First-principles data

When CaSbSn₂ (space group P4/mmm) is calculated with r2SCAN+rVV10, the ε_2^inter(0.5 eV) is 74, the ε_2^inter(0.75 eV) is 84, the ε_2^inter(1 eV) is 60, the ε_2^inter(1.25 eV) is 46, the ε_2^inter(1.5 eV) is 32 and the ε_2^inter(2 eV) is 19.
We ran DFT-r2SCAN on CuLa₄Ru (space group C2/c) and found that its ε_2^inter(3 eV) is 12 and its ε_2^inter(5 eV) is 7.2.
We ran r2SCAN+rVV10 on CdSeTeZn (space group R3m) and found that its occupation n_4d per Cd atom is 10, its occupied Cd 4d band centre relative to the VBM is -8.63 eV, its occupation n_3d per Zn atom is 10, its occupied Zn 3d band centre relative to the VBM is -7.26 eV, its occupation n_5s per Te atom is 1.9 and its occupied Te 5s band centre relative to the VBM is -11.16 eV.
We ran DFT-r2SCAN on the 119Sn Mössbauer spectrum of Pt₂RhSn (space group P4/mmm) and found that its isomer shift (IS) at the Sn site relative to CaSnO₃ or SnO₂ is 1.45 mm/s, its Mössbauer quadrupole splitting of tin is -0.30 mm/s, its V_zz at the Sn nucleus is 3.59 ×10²¹ V/m² and its Sn-site field-gradient asymmetry parameter is 0.00.
When Ba2VN3 (space group Cmce) is calculated with DFT-r2SCAN, the occupation n_5p per Ba atom is 5.9, the occupied Ba 5p band centre relative to the VBM is -12.09 eV, the occupation n_3d per V atom is 3.3, the occupied V 3d band centre relative to the VBM is -2.60 eV, the occupation n_2p per N atom is 4.4 and the occupied N 2p band centre relative to the VBM is -1.82 eV.
We ran r2SCAN+rVV10 on Mg3MnSe4 (space group Pmn21) and found that its V_zz at the Mn nucleus is 0.118 ×10²¹ V/m², its Mn-site field-gradient asymmetry parameter is 0.49, its unsigned quadrupole coupling constant (QCC) of Mn is 0.940 MHz and its highest NQR transition frequency for Mn is 0.270 MHz.
We ran DFT-r2SCAN on C₃In₂N₃Ti₈ (space group P3̄m1) and found that its calculated bandgap energy is 0.00 eV.
When C11H11BrN2O2 (space group P21) is calculated with r2SCAN+rVV10, the hole effective mass at 4° from the c axis is 4.3 m_e, the m_h* along b is 8.2 m_e and the m_h at 4° to the (100) plane normal is 12 m_e.
When Mn₈Mo₃Nb (space group P3m1) is calculated with DFT-r2SCAN, the volume is 13.9 Å3/atom.
When the 193Ir Mössbauer spectrum of AsIrLaO (space group P4/nmm) is calculated with DFT-r2SCAN, the isomer shift at Ir nuclei with respect to a metallic Ir absorber is -0.86 mm/s.
We ran r2SCAN+rVV10 on Ba6PS4 (space group Cmcm) and found that its volume is 34.5 Å3/atom.
We ran DFT-r2SCAN on F₆RbRhZn (space group Imma) and found that its V_zz at the Rb nucleus is -0.62 ×10²¹ V/m², its Rb-site field-gradient asymmetry parameter is 0.32, its unsigned quadrupole coupling constant (QCC) of Rb is 2.00 MHz, its highest NQR transition frequency for Rb is 1.01 MHz, its V_zz at the Zn nucleus is -4.21 ×10²¹ V/m² and its Zn-site field-gradient asymmetry parameter is 0.12.
When SrCa2Au3 (space group Cmmm) is calculated with DFT-r2SCAN, the ε_2^inter(3 eV) is 8.3 and the ε_2^inter(5 eV) is 5.5.
We ran DFT-r2SCAN on CaO₆Sr₂Ta (space group P2₁/c) and found that its shortest Ta–O bond length is 1.99 angstrom, its shortest Ca–O bond length is 2.30 angstrom and its shortest Sr–O bond length is 2.50 angstrom.
When BaMgAgAs2 (space group I-4m2) is calculated with DFT-r2SCAN, the average Bader charge of Ba is 1.36 e, the average Bader charge of Mg is 1.60 e, the average Bader charge of Ag is -0.24 e and the average Bader charge of As is -1.36 e.
When Ca₃RhZn₈ (space group R3m) is calculated with DFT-r2SCAN, the ratio of absorption cross-section to particle volume for a small sphere suspended in water at wavelengths of 400 to 700 nm is 18 μm²/μm³ and the ratio of absorption cross-section to particle volume for a small sphere suspended in water at wavelengths of 700 to 1350 nm is 4.3 μm²/μm³.
When CNSe₂Y₄ (space group P2/m) is calculated with DFT-r2SCAN, the occupation n_4d per Y atom is 1.7, the DOS-weighted average of E − E_F over occupied Y 4d states is -3.32 eV, the occupation n_2p per C atom is 3.4, the DOS-weighted average of E − E_F over occupied C 2p states is -2.19 eV, the occupation n_2p per N atom is 4.2 and the DOS-weighted average of E − E_F over occupied N 2p states is -3.58 eV.
We ran DFT-r2SCAN on LaRhGa3 (space group I4mm) and found that its incompressibility is 92 GPa.
When Ca₃H₁₂Rh₂ (space group P3̄m1) is calculated with DFT-r2SCAN, the V_zz at the Rh nucleus is 0.61 ×10²¹ V/m² and the Rh-site field-gradient asymmetry parameter is 0.00.
When Eu5(BO3)3F (space group Pnma) is calculated with DFT-r2SCAN, the net spin moment is 1.94 μ_B/atom.
We ran DFT-r2SCAN on CaGe3 (space group R-3m) and found that its volume is 20.9 Å3/atom.
We ran DFT-r2SCAN on Ag₅Mg₇Y (space group Imm2) and found that its partial DOS of Y 4d states at E_F per eV and Y atom is 1.92 and its partial DOS of Ag 4d states at E_F per eV and Ag atom is 0.041.
We ran r2SCAN+rVV10 on C₁₃H₉N₃O₂ (space group P2₁) and found that its rigidity modulus is 6.7 GPa, its E is 17.1 GPa, its Poisson coefficient is 0.27, its D_calc is 1.56 g cm⁻³, its bulk modulus is 12.3 GPa and its universal anisotropic index is 0.53.
We ran DFT-r2SCAN on arsenopyrite-type RuSbTe and found that its stiffness coefficient c44 is 76.6 GPa, its stiffness coefficient c55 is 67.6 GPa, its stiffness coefficient c66 is 93.1 GPa, its stiffness coefficient c15 is 10.7 GPa, its stiffness coefficient c25 is -14.6 GPa and its stiffness coefficient c35 is -19.2 GPa.
We ran r2SCAN shifted to the HSE06 gap on CsLuP2O7 (space group P21/c) and found that its n(589 nm) at 23° from the a axis is 1.60, its real part of the refractive index for E ∥ b at 589 nm is 1.62 and its refractive index at 589 nm at 37° to the c axis is 1.62.
We ran DFT-r2SCAN on La4IrPt3 (space group Pmm2) and found that its Fermi-level density of states g(E_F) in the presence of SOC is 0.64 per eV per atom and its SOC-corrected cohesive energy is 5.77 eV atom⁻¹.
We ran DFT-r2SCAN on Mn₂NbSi (space group Fm3̄m) and found that its ratio of absorption cross-section to particle volume for a small sphere suspended in water at wavelengths of 400 to 700 nm is 9.7 μm²/μm³ and its ratio of absorption cross-section to particle volume for a small sphere suspended in water at wavelengths of 700 to 1350 nm is 5.2 μm²/μm³.
When AsCoNi (space group Pnma) is calculated with DFT-HSE06, the calculated bandgap energy is 0.00 eV.
When LuO₂Rb (space group R3̄m) is calculated with GW (G0W0@r2SCAN), the calculated bandgap energy is 5.81 eV.
We ran r2SCAN+rVV10 on In₄MnS₈Zn (space group Cm) and found that its E_f is -0.83 eV atom⁻¹.
When Ni₃Rh₇ (space group P1̄) is calculated with DFT-r2SCAN, the average Bader volume of Ni is 10.5 Å³ and the average Bader volume of Rh is 14.0 Å³.
We ran DFT-r2SCAN on ZrRh3In2 (space group Cmmm) and found that its E_f is -0.72 eV atom⁻¹.